DFT results

According to DFT-HSE06, Ca2O2BrCl2 [C2/m, monoclinic] (remark: doubtful: the cell and its end members may not have kept one structure) has an E_mix (ref. Ca2O2Cl3 and Ca2O2Br3, both C2/m) of 2.880 meV/atom.
According to DFT-PBEsol, Ca2O2Br2Cl [Cm] (remark: doubtful: the cell and its end members may not have kept one structure) has an E_mix (ref. Ca2O2Cl3 and Ca2O2Br3, both C2/m) of -9.876 meV/atom.